{"compound": "Fm-3m NaBr(100) on F-43m TiNiSn(100)", "method": "r2SCAN+rVV10", "work of separation [J/m²]": 0.855, "shortest distance across [Å]": 2.62, "interface dipole [eV]": -1.95}